Relaxed structures from a DFT study of Ga on Hf's site next to Ta on Hf's site in HfZrO4 (Pc)

They can include metastable forms and reference structures, such as a clean host or a free molecule. Learned potentials proposed many of the starting structures, and made any amorphous part.

A periodic cell (GaHf22O96TaZr24), relaxed in HSE06:
144
Lattice="-5.2703 -10.0914 5.0721 -5.2277 5.0457 -10.1443 5.2845 -5.0457 -10.1443" pbc="T T T"
Zr -0.103 -1.238 -17.695
O -1.602 -5.093 -16.585
O -1.37 0.13 -16.455
O -0.684 -2.315 -15.936
Ta -2.418 -6.209 -15.238
Hf -2.393 -1.228 -15.203
Ga 0.328 -3.737 -15.095
O -1.105 -4.842 -14.12
O -3.708 -5.256 -13.996
O -3.786 -0.198 -13.95
O -1.151 0.168 -13.941
O -1.908 -7.163 -13.49
O -4.516 -7.911 -13.403
O -4.514 -2.893 -13.418
O 0.742 -2.867 -13.385
O -1.894 -2.163 -13.385
Zr -0.095 -6.17 -12.752
Zr -2.745 -8.889 -12.675
Zr -5.383 -6.25 -12.652
Zr -2.726 -3.853 -12.701
Zr 2.517 -3.863 -12.662
Zr -0.109 -1.187 -12.66
Zr -2.748 1.17 -12.681
O -1.365 -4.857 -11.47
O -4.012 -10.256 -11.401
O -1.39 -9.906 -11.403
O -4.006 -5.221 -11.429
O 1.243 -5.235 -11.392
O 3.873 -4.873 -11.383
O -4.005 -0.189 -11.394
O -1.384 0.193 -11.391
O -3.331 -7.884 -10.885
O -5.961 -7.256 -10.876
O -0.708 -7.242 -10.931
O -3.312 -2.859 -10.873
O 1.936 -2.852 -10.862
O -5.952 -2.202 -10.895
O -0.691 -2.184 -10.854
O -3.327 2.21 -10.895
Hf 0.185 -8.902 -10.157
Hf -2.413 -6.213 -10.172
Hf -2.429 -11.259 -10.134
Hf -5.056 -8.924 -10.132
Hf 2.829 -6.23 -10.132
Hf -5.05 -3.862 -10.141
Hf 0.212 -3.864 -10.144
Hf -2.425 -1.171 -10.128
Hf -5.05 1.17 -10.146
O -3.798 -10.262 -8.869
O -1.173 -9.902 -8.87
O -3.804 -5.224 -8.891
O 1.456 -5.223 -8.872
O -6.431 -4.877 -8.872
O -1.178 -4.867 -8.909
O 4.095 -4.887 -8.853
O -6.418 0.185 -8.879
O -1.169 0.172 -8.861
O -3.802 -0.185 -8.841
O 0.706 -7.906 -8.353
O -1.909 -7.221 -8.369
O -7.145 -2.209 -8.371
O -4.521 2.199 -8.385
O -1.898 -12.27 -8.341
O -4.535 -7.909 -8.341
O -7.156 -7.234 -8.34
O 3.347 -7.232 -8.336
O -4.548 -2.861 -8.337
O 0.726 -2.87 -8.333
O -1.906 -2.186 -8.339
Zr -0.148 -11.28 -7.604
Zr -2.763 -8.897 -7.599
Zr 2.463 -8.904 -7.612
Zr -5.392 -6.235 -7.596
Zr -0.144 -6.219 -7.614
Zr -8 -3.867 -7.624
Zr -2.783 -3.856 -7.614
Zr 2.492 -3.882 -7.586
Zr -5.391 -1.154 -7.557
Zr -0.149 -1.193 -7.588
Zr -2.812 1.199 -7.549
O -4.028 -10.271 -6.319
O 1.171 -10.3 -6.292
O -1.416 -9.913 -6.323
O -9.282 -5.174 -6.319
O -4.028 -5.217 -6.333
O 1.223 -5.238 -6.331
O -1.409 -4.86 -6.345
O -6.661 -4.849 -6.321
O -4.156 -0.07 -6.265
O -1.435 0.172 -6.314
O -0.713 -12.304 -5.798
O -3.346 -7.889 -5.805
O 1.898 -7.918 -5.805
O -5.961 -7.225 -5.782
O -0.723 -7.244 -5.821
O 1.92 -2.863 -5.795
O -8.563 -2.753 -5.759
O -3.377 -2.807 -5.83
O -0.72 -2.198 -5.791
O -3.343 2.232 -5.786
O -6.009 -2.184 -5.733
Hf -2.44 -11.272 -5.056
Hf -5.076 -8.918 -5.054
Hf 0.163 -8.911 -5.073
Hf -7.703 -6.224 -5.053
Hf -2.445 -6.218 -5.074
Hf -5.07 -3.872 -5.058
Hf 0.184 -3.874 -5.071
Hf 0.162 -13.973 -5.037
Hf -2.47 -1.16 -5.047
O -3.802 -10.263 -3.792
O -1.159 -9.941 -3.792
O -9.056 -5.205 -3.793
O -3.816 -5.216 -3.807
O -6.444 -4.852 -3.792
O -1.188 -4.878 -3.81
O -3.775 -0.181 -3.756
O -1.17 0.175 -3.787
O -1.917 -12.291 -3.262
O -4.541 -7.907 -3.261
O -7.181 -7.224 -3.255
O -1.908 -7.243 -3.289
O -4.545 -2.855 -3.272
O 0.713 -2.872 -3.274
O -1.911 -2.187 -3.269
Zr -2.779 -8.905 -2.515
Zr -5.413 -6.233 -2.523
Zr -0.146 -6.238 -2.537
Zr -2.778 -3.861 -2.522
Zr -0.143 -1.19 -2.518
O -4.045 -5.225 -1.259
O -1.406 -4.872 -1.266
O -4.055 -10.273 -1.246
O -1.418 -9.922 -1.249
O -3.351 -7.9 -0.72
O -5.974 -7.238 -0.72
O -3.345 -2.864 -0.715
O -0.724 -2.201 -0.734
Hf -2.462 -11.276 0.01
Hf -5.089 -8.914 0.016
Hf -2.448 -6.222 0.014
O -3.82 -10.274 1.278
O -3.837 -5.231 1.274
O -4.55 -7.917 1.82

A periodic cell (GaHf22O96TaZr24, charge -1, net moment 1 μB), relaxed in HSE06:
144
Lattice="-5.2703 -10.0914 5.0721 -5.2277 5.0457 -10.1443 5.2845 -5.0457 -10.1443" pbc="T T T"
Zr -0.109 -1.232 -17.701
O -1.569 -5.092 -16.602
O -1.369 0.133 -16.453
O -0.681 -2.307 -15.927
Ta -2.403 -6.219 -15.204
Hf -2.392 -1.228 -15.197
Ga 0.317 -3.737 -15.083
O -1.123 -4.775 -14.055
O -3.787 -0.188 -13.954
O -3.791 -5.257 -13.939
O -1.151 0.176 -13.94
O -1.899 -7.155 -13.452
O -4.513 -7.914 -13.401
O -4.512 -2.873 -13.422
O 0.748 -2.855 -13.379
O -1.904 -2.147 -13.372
Zr -2.749 -8.892 -12.673
Zr -5.377 -6.228 -12.669
Zr -0.105 -6.159 -12.748
Zr -2.732 -3.873 -12.718
Zr 2.516 -3.859 -12.662
Zr -0.118 -1.187 -12.66
Zr -2.749 1.17 -12.681
O -4.013 -10.257 -11.401
O -1.391 -9.906 -11.401
O -4.004 -5.224 -11.405
O 1.246 -5.232 -11.392
O -1.367 -4.852 -11.448
O 3.877 -4.869 -11.387
O -4.01 -0.192 -11.398
O -1.389 0.189 -11.39
O -3.323 -7.89 -10.875
O -5.955 -7.252 -10.871
O -0.7 -7.234 -10.914
O -3.309 -2.86 -10.869
O 1.934 -2.854 -10.858
O -5.949 -2.2 -10.903
O -3.322 2.193 -10.887
O -0.685 -2.179 -10.843
Hf -2.413 -6.212 -10.165
Hf -2.429 -11.262 -10.131
Hf -5.056 -8.918 -10.133
Hf 0.19 -8.897 -10.15
Hf 2.836 -6.228 -10.127
Hf -5.046 -3.859 -10.136
Hf 0.209 -3.867 -10.141
Hf -2.43 -1.177 -10.129
Hf -5.054 1.167 -10.149
O -3.798 -10.262 -8.87
O -1.169 -9.903 -8.869
O -3.797 -5.23 -8.88
O 1.46 -5.219 -8.872
O -6.418 -4.888 -8.877
O -1.173 -4.869 -8.898
O 4.095 -4.884 -8.853
O -6.421 0.183 -8.898
O -1.174 0.175 -8.861
O -3.802 -0.184 -8.845
O 0.708 -7.901 -8.356
O -1.91 -7.222 -8.359
O -7.146 -2.217 -8.403
O -4.525 2.197 -8.382
O -1.903 -12.266 -8.336
O -4.537 -7.914 -8.337
O -7.159 -7.237 -8.339
O 3.348 -7.234 -8.332
O -4.537 -2.868 -8.341
O 0.726 -2.871 -8.327
O -1.904 -2.185 -8.335
Zr -0.137 -11.275 -7.595
Zr -2.764 -8.899 -7.598
Zr 2.477 -8.926 -7.593
Zr -5.395 -6.233 -7.597
Zr -0.138 -6.226 -7.608
Zr -2.781 -3.857 -7.612
Zr 2.5 -3.877 -7.588
Zr -8.011 -3.841 -7.59
Zr -5.404 -1.157 -7.556
Zr -0.149 -1.19 -7.59
Zr -2.817 1.196 -7.549
O -4.032 -10.271 -6.32
O 1.158 -10.263 -6.314
O -1.426 -9.912 -6.322
O -9.288 -5.223 -6.315
O -4.027 -5.221 -6.331
O 1.225 -5.232 -6.333
O -6.662 -4.887 -6.329
O -1.405 -4.859 -6.342
O -4.139 -0.085 -6.263
O -1.431 0.173 -6.319
O -0.725 -12.295 -5.793
O -3.346 -7.892 -5.8
O 1.899 -7.907 -5.799
O -5.963 -7.238 -5.781
O -0.722 -7.243 -5.816
O 1.925 -2.859 -5.791
O -8.61 -2.818 -5.83
O -3.359 -2.821 -5.821
O -6.003 -2.243 -5.804
O -0.716 -2.19 -5.787
O -3.346 2.226 -5.78
Hf 0.188 -13.96 -5.054
Hf -2.446 -11.27 -5.058
Hf -5.081 -8.922 -5.055
Hf 0.17 -8.921 -5.069
Hf -7.708 -6.231 -5.058
Hf -2.445 -6.218 -5.075
Hf -5.077 -3.872 -5.069
Hf 0.186 -3.87 -5.074
Hf -2.478 -1.154 -5.053
O -3.816 -10.269 -3.791
O -1.191 -9.92 -3.796
O -9.057 -5.21 -3.791
O -3.817 -5.222 -3.803
O -6.449 -4.85 -3.795
O -1.19 -4.871 -3.815
O -3.787 -0.17 -3.762
O -1.178 0.179 -3.793
O -1.916 -12.283 -3.262
O -4.547 -7.909 -3.264
O -7.184 -7.224 -3.251
O -1.915 -7.233 -3.285
O 0.708 -2.872 -3.27
O -4.55 -2.847 -3.284
O -1.92 -2.18 -3.269
Zr -2.782 -8.905 -2.523
Zr -5.416 -6.231 -2.525
Zr -0.148 -6.234 -2.542
Zr -2.787 -3.855 -2.529
Zr -0.146 -1.186 -2.525
O -1.415 -9.916 -1.255
O -4.05 -5.219 -1.262
O -1.411 -4.868 -1.277
O -4.05 -10.273 -1.248
O -3.356 -7.894 -0.738
O -5.979 -7.239 -0.725
O -3.344 -2.859 -0.721
O -0.725 -2.204 -0.734
Hf -2.454 -11.266 0.014
Hf -5.085 -8.912 0.013
Hf -2.448 -6.22 0.003
O -3.823 -10.268 1.28
O -3.83 -5.23 1.268
O -4.563 -7.907 1.792

A periodic cell (GaHf22O96TaZr24, charge -2), relaxed in HSE06:
144
Lattice="-5.2703 -10.0914 5.0721 -5.2277 5.0457 -10.1443 5.2845 -5.0457 -10.1443" pbc="T T T"
Zr -0.131 -1.195 -17.735
O -1.735 -5.169 -16.653
O -1.38 0.239 -16.475
O -0.689 -2.1 -15.944
Ga 0.204 -3.784 -15.406
Hf -2.489 -6.23 -15.156
Hf -2.399 -1.189 -15.222
O -1.282 -4.884 -13.956
O -3.799 -0.172 -13.962
O -3.865 -5.234 -13.93
O -1.161 0.175 -13.942
O -4.527 -7.902 -13.413
O -1.896 -7.261 -13.375
O -4.522 -2.864 -13.405
O 0.735 -2.916 -13.394
O -1.921 -2.154 -13.388
Zr -0.15 -6.188 -12.757
Zr 2.456 -3.899 -12.753
Zr -2.76 -8.924 -12.657
Zr -5.386 -6.218 -12.659
Zr -2.744 -3.877 -12.702
Zr -0.119 -1.245 -12.691
Zr -2.74 1.172 -12.674
O 1.237 -5.239 -11.456
O -4.013 -10.268 -11.4
O -1.38 -9.907 -11.396
O -4.001 -5.219 -11.382
O -1.369 -4.85 -11.41
O 3.868 -4.857 -11.431
O -4.004 -0.183 -11.415
O -1.391 0.189 -11.382
O -3.327 -7.901 -10.851
O -5.942 -7.229 -10.854
O -0.694 -7.216 -10.864
O 1.93 -2.878 -10.879
O -5.928 -2.182 -10.879
O -0.692 -2.186 -10.867
O -3.319 2.201 -10.894
O -3.31 -2.852 -10.835
Hf 0.191 -8.906 -10.16
Hf 2.83 -6.217 -10.157
Hf 0.196 -3.876 -10.166
Hf -2.42 -11.27 -10.13
Hf -5.065 -8.926 -10.137
Hf -2.424 -6.212 -10.147
Hf -5.032 -3.829 -10.085
Hf -2.432 -1.166 -10.117
Hf -5.049 1.173 -10.137
O -3.809 -10.278 -8.873
O -1.185 -9.895 -8.864
O -3.788 -5.205 -8.85
O 1.437 -5.224 -8.906
O -6.41 -4.885 -8.861
O -1.183 -4.86 -8.882
O 4.067 -4.858 -8.888
O -3.831 -0.13 -8.895
O -6.432 0.225 -8.879
O -1.178 0.161 -8.851
O 0.682 -7.909 -8.352
O -7.105 -2.221 -8.373
O -1.859 -2.208 -8.359
O -4.51 2.24 -8.378
O -1.909 -12.286 -8.334
O -4.548 -7.911 -8.332
O -7.157 -7.228 -8.331
O -1.931 -7.212 -8.332
O 3.327 -7.207 -8.335
O 0.726 -2.866 -8.343
O -4.512 -2.841 -8.25
Zr -0.163 -11.276 -7.598
Zr -2.787 -8.908 -7.6
Zr 2.435 -8.909 -7.608
Zr -5.387 -6.224 -7.582
Zr -0.153 -6.219 -7.624
Zr 2.482 -3.865 -7.615
Zr -7.996 -3.848 -7.598
Zr -2.77 -3.828 -7.578
Zr -0.12 -1.165 -7.605
Zr -2.811 1.159 -7.522
Zr -5.382 -1.06 -7.429
O -3.48 -0.715 -6.521
O -4.057 -10.279 -6.33
O 1.058 -10.234 -6.307
O -1.478 -9.919 -6.318
O -9.279 -5.238 -6.323
O -4.02 -5.215 -6.312
O 1.235 -5.238 -6.348
O -6.65 -4.859 -6.309
O -1.374 -4.853 -6.338
O -1.269 0.223 -6.275
O -0.72 -12.284 -5.772
O -3.356 -7.892 -5.788
O 1.907 -7.912 -5.779
O -5.96 -7.236 -5.788
O -0.73 -7.23 -5.821
O -8.591 -2.869 -5.802
O 1.911 -2.853 -5.796
O -0.703 -2.169 -5.769
O -3.208 2.204 -5.819
O -5.885 -2.16 -5.683
O -3.195 -2.969 -5.537
Hf 0.181 -13.969 -5.075
Hf -2.468 -11.293 -5.072
Hf -5.087 -8.928 -5.062
Hf 0.128 -8.898 -5.055
Hf -2.447 -6.206 -5.075
Hf 0.202 -3.89 -5.065
Ta -2.366 -1.192 -5.069
Hf -7.696 -6.236 -5.041
Hf -5.056 -3.87 -5.008
O -3.716 -0.334 -3.885
O -3.832 -10.282 -3.803
O -1.225 -9.912 -3.792
O -3.823 -5.269 -3.776
O -9.068 -5.203 -3.805
O -6.441 -4.889 -3.784
O -1.19 -4.879 -3.811
O -1.177 0.126 -3.834
O -7.149 -7.263 -3.263
O -1.909 -7.236 -3.287
O 0.719 -2.87 -3.275
O -1.889 -2.204 -3.26
O -1.929 -12.262 -3.246
O -4.54 -7.94 -3.242
O -4.579 -2.916 -3.17
Zr -2.766 -8.914 -2.527
Zr -5.4 -6.253 -2.507
Zr -0.148 -6.227 -2.53
Zr -2.789 -3.869 -2.529
Zr -0.133 -1.193 -2.514
O -3.985 -10.289 -1.257
O -1.399 -4.861 -1.264
O -1.387 -9.893 -1.241
O -4.025 -5.227 -1.248
O -3.315 -7.897 -0.719
O -5.905 -7.19 -0.669
O -3.332 -2.868 -0.696
O -0.72 -2.179 -0.722
Hf -2.436 -11.267 0.008
Hf -5.034 -8.904 0.008
Hf -2.419 -6.211 0.04
O -3.808 -10.262 1.273
O -3.851 -5.246 1.276
O -4.561 -7.925 1.839

A periodic cell (GaHf22O96TaZr24), relaxed in DD-r2SCAN (20.5% exact exchange):
144
Lattice="-5.2573 -10.0683 5.0593 -5.2122 5.0342 -10.1186 5.2723 -5.0342 -10.1186" pbc="T T T"
Zr -0.096 -1.23 -17.65
O -1.586 -5.074 -16.536
O -1.353 0.135 -16.411
O -0.674 -2.31 -15.883
Ta -2.409 -6.188 -15.198
Hf -2.382 -1.221 -15.164
Ga 0.332 -3.729 -15.048
O -1.107 -4.818 -14.084
O -3.705 -5.248 -13.959
O -3.78 -0.203 -13.917
O -1.153 0.177 -13.908
O -4.508 -7.901 -13.358
O -1.907 -7.133 -13.443
O -4.507 -2.896 -13.371
O 0.733 -2.868 -13.339
O -1.894 -2.145 -13.34
Zr -0.093 -6.153 -12.718
Zr -2.713 -3.844 -12.669
Zr -2.733 -8.868 -12.641
Zr -5.363 -6.229 -12.621
Zr 2.513 -3.852 -12.63
Zr -0.105 -1.18 -12.626
Zr -2.737 1.168 -12.649
O -3.99 -10.235 -11.368
O -1.376 -9.879 -11.371
O -3.984 -5.21 -11.397
O 1.252 -5.225 -11.364
O 3.874 -4.855 -11.353
O -1.35 -4.839 -11.437
O -3.984 -0.189 -11.364
O -1.37 0.199 -11.36
O -0.701 -7.22 -10.888
O -5.93 -2.191 -10.854
O -3.313 2.204 -10.854
O -3.316 -7.868 -10.842
O -5.939 -7.233 -10.835
O -3.297 -2.854 -10.831
O 1.937 -2.848 -10.82
O -0.683 -2.172 -10.811
Hf -2.422 -11.231 -10.106
Hf -5.04 -8.903 -10.105
Hf 0.187 -8.882 -10.128
Hf -2.405 -6.194 -10.143
Hf 2.824 -6.21 -10.106
Hf -5.035 -3.853 -10.115
Hf 0.213 -3.856 -10.118
Hf -2.417 -1.163 -10.101
Hf -5.035 1.167 -10.119
O -3.8 -5.218 -8.869
O 1.447 -5.216 -8.852
O -6.419 -4.857 -8.851
O -1.181 -4.845 -8.887
O -6.406 0.195 -8.856
O -3.794 -10.244 -8.847
O -1.175 -9.87 -8.849
O 4.079 -4.864 -8.832
O -3.797 -0.19 -8.821
O -1.173 0.184 -8.838
O -4.514 2.186 -8.354
O -1.9 -12.227 -8.306
O -4.529 -7.9 -8.308
O 0.698 -7.896 -8.319
O -7.142 -7.204 -8.307
O -1.909 -7.191 -8.335
O 3.333 -7.201 -8.303
O -4.541 -2.863 -8.304
O 0.718 -2.873 -8.299
O -7.131 -2.192 -8.339
O -1.907 -2.167 -8.305
Zr -0.144 -11.249 -7.583
Zr -2.753 -8.876 -7.578
Zr 2.463 -8.882 -7.59
Zr -5.375 -6.216 -7.575
Zr -0.14 -6.201 -7.593
Zr -7.976 -3.856 -7.603
Zr 2.49 -3.872 -7.566
Zr -2.772 -3.847 -7.594
Zr -0.145 -1.186 -7.568
Zr -5.374 -1.148 -7.536
Zr -2.802 1.196 -7.528
O 1.179 -10.278 -6.273
O -4.007 -10.248 -6.3
O -1.402 -9.884 -6.304
O -9.247 -5.164 -6.299
O -4.007 -5.206 -6.314
O 1.231 -5.229 -6.313
O -6.633 -4.832 -6.303
O -1.394 -4.842 -6.326
O -1.42 0.178 -6.296
O -4.134 -0.074 -6.247
O -0.707 -12.268 -5.768
O -3.332 -7.873 -5.775
O 1.898 -7.902 -5.774
O -5.941 -7.202 -5.752
O -0.716 -7.22 -5.791
O 1.921 -2.859 -5.766
O -3.365 -2.803 -5.802
O -0.714 -2.186 -5.762
O -8.538 -2.748 -5.732
O -5.991 -2.174 -5.703
O -3.333 2.219 -5.749
Hf 0.163 -8.891 -5.058
Hf -2.438 -6.199 -5.06
Hf 0.184 -3.866 -5.057
Hf 0.164 -13.939 -5.024
Hf -2.433 -11.241 -5.042
Hf -5.062 -8.897 -5.039
Hf -7.682 -6.205 -5.039
Hf -5.056 -3.863 -5.044
Hf -2.464 -1.15 -5.035
O -3.8 -10.245 -3.783
O -1.164 -9.907 -3.783
O -9.039 -5.199 -3.782
O -3.813 -5.209 -3.797
O -1.192 -4.855 -3.801
O -6.434 -4.832 -3.784
O -3.775 -0.176 -3.755
O -1.174 0.185 -3.779
O -1.91 -7.212 -3.268
O -4.539 -2.856 -3.252
O 0.703 -2.874 -3.254
O -1.919 -12.249 -3.242
O -4.536 -7.898 -3.24
O -7.169 -7.194 -3.233
O -1.915 -2.166 -3.249
Zr -2.769 -8.884 -2.508
Zr -5.397 -6.215 -2.515
Zr -0.143 -6.22 -2.529
Zr -2.768 -3.85 -2.514
Zr -0.141 -1.183 -2.511
O -4.025 -5.215 -1.252
O -1.393 -4.855 -1.26
O -4.035 -10.251 -1.241
O -1.404 -9.893 -1.244
O -3.338 -7.883 -0.704
O -5.956 -7.216 -0.703
O -3.332 -2.859 -0.698
O -0.718 -2.19 -0.719
Hf -2.455 -11.245 0.011
Hf -5.075 -8.894 0.017
Hf -2.441 -6.203 0.015
O -3.818 -10.256 1.274
O -3.833 -5.224 1.272
O -4.546 -7.907 1.827

A periodic cell (GaHf22O96TaZr24, charge -1, net moment 1 μB), relaxed in DD-r2SCAN (20.5% exact exchange):
144
Lattice="-5.2573 -10.0683 5.0593 -5.2122 5.0342 -10.1186 5.2723 -5.0342 -10.1186" pbc="T T T"
Zr -0.102 -1.226 -17.655
O -1.552 -5.072 -16.554
O -1.352 0.137 -16.409
O -0.671 -2.302 -15.873
Ta -2.393 -6.2 -15.163
Hf -2.381 -1.221 -15.158
Ga 0.319 -3.729 -15.034
O -1.118 -4.755 -14.021
O -3.784 -5.245 -13.903
O -3.781 -0.193 -13.921
O -1.152 0.184 -13.906
O -4.504 -7.902 -13.358
O -1.898 -7.126 -13.404
O -4.506 -2.874 -13.374
O 0.74 -2.856 -13.331
O -1.903 -2.13 -13.327
Zr -0.1 -6.143 -12.713
Zr -2.721 -3.861 -12.684
Zr -2.737 -8.871 -12.638
Zr -5.358 -6.21 -12.636
Zr 2.514 -3.849 -12.629
Zr -0.113 -1.18 -12.625
Zr -2.738 1.167 -12.648
O -3.991 -10.237 -11.368
O -1.377 -9.879 -11.369
O -3.982 -5.213 -11.374
O 1.254 -5.222 -11.363
O 3.878 -4.852 -11.356
O -1.352 -4.835 -11.416
O -3.989 -0.193 -11.368
O -1.375 0.194 -11.359
O -0.693 -7.213 -10.871
O -5.928 -2.19 -10.862
O -3.309 -7.874 -10.833
O -5.933 -7.23 -10.83
O -3.294 -2.855 -10.827
O 1.934 -2.85 -10.815
O -0.678 -2.168 -10.8
O -3.308 2.186 -10.846
Hf -2.422 -11.235 -10.104
Hf -5.04 -8.899 -10.105
Hf 0.192 -8.878 -10.121
Hf -2.405 -6.193 -10.137
Hf 2.83 -6.21 -10.101
Hf -5.032 -3.85 -10.109
Hf 0.211 -3.858 -10.114
Hf -2.422 -1.169 -10.101
Hf -5.039 1.164 -10.122
O -3.793 -5.225 -8.858
O 1.45 -5.213 -8.851
O -6.407 -4.867 -8.855
O -1.176 -4.848 -8.876
O -6.409 0.192 -8.875
O -3.794 -10.245 -8.847
O -1.172 -9.872 -8.847
O 4.078 -4.863 -8.832
O -3.797 -0.188 -8.825
O -1.178 0.185 -8.838
O -7.132 -2.201 -8.372
O -1.904 -12.224 -8.302
O -4.53 -7.905 -8.303
O 0.701 -7.892 -8.323
O -7.146 -7.208 -8.307
O -1.91 -7.193 -8.325
O 3.334 -7.204 -8.299
O -4.53 -2.87 -8.308
O 0.719 -2.874 -8.293
O -1.905 -2.166 -8.302
O -4.518 2.183 -8.35
Zr -0.132 -11.246 -7.574
Zr -2.753 -8.879 -7.577
Zr 2.475 -8.904 -7.571
Zr -5.378 -6.216 -7.576
Zr -0.134 -6.208 -7.587
Zr 2.496 -3.868 -7.567
Zr -7.986 -3.834 -7.57
Zr -2.77 -3.849 -7.591
Zr -0.145 -1.183 -7.569
Zr -5.387 -1.152 -7.536
Zr -2.807 1.191 -7.528
O -4.011 -10.249 -6.301
O 1.164 -10.239 -6.296
O -1.412 -9.884 -6.303
O -9.253 -5.214 -6.297
O -4.006 -5.212 -6.313
O 1.234 -5.223 -6.314
O -6.635 -4.872 -6.31
O -1.39 -4.842 -6.324
O -1.415 0.178 -6.3
O -4.114 -0.093 -6.247
O -0.719 -12.261 -5.763
O -3.333 -7.876 -5.77
O 1.898 -7.89 -5.769
O -5.943 -7.216 -5.751
O -0.716 -7.22 -5.786
O 1.925 -2.855 -5.762
O -8.585 -2.815 -5.805
O -3.344 -2.819 -5.792
O -5.982 -2.236 -5.779
O -0.71 -2.179 -5.758
O -3.337 2.212 -5.742
Hf 0.171 -8.901 -5.053
Hf -2.437 -6.199 -5.06
Hf -5.062 -3.865 -5.055
Hf 0.186 -3.862 -5.061
Hf 0.19 -13.929 -5.041
Hf -2.438 -11.24 -5.044
Hf -5.067 -8.901 -5.04
Hf -7.688 -6.213 -5.042
Hf -2.472 -1.147 -5.041
O -3.813 -10.252 -3.782
O -1.194 -9.888 -3.786
O -9.041 -5.204 -3.781
O -3.814 -5.216 -3.793
O -6.439 -4.83 -3.786
O -1.194 -4.849 -3.806
O -3.785 -0.166 -3.759
O -1.182 0.188 -3.785
O -1.917 -7.204 -3.265
O -4.544 -2.848 -3.265
O -1.918 -12.241 -3.24
O -4.542 -7.9 -3.243
O -7.173 -7.195 -3.228
O 0.699 -2.875 -3.25
O -1.924 -2.16 -3.248
Zr -2.772 -8.884 -2.515
Zr -5.4 -6.214 -2.517
Zr -0.146 -6.215 -2.535
Zr -2.777 -3.845 -2.521
Zr -0.144 -1.18 -2.519
O -4.031 -5.209 -1.255
O -1.398 -4.851 -1.271
O -4.029 -10.252 -1.243
O -1.402 -9.887 -1.248
O -3.344 -7.877 -0.723
O -5.961 -7.218 -0.708
O -3.332 -2.854 -0.705
O -0.72 -2.193 -0.719
Hf -2.448 -11.237 0.015
Hf -5.071 -8.893 0.014
Hf -2.442 -6.202 0.004
O -3.82 -10.251 1.276
O -3.826 -5.223 1.265
O -4.559 -7.899 1.799
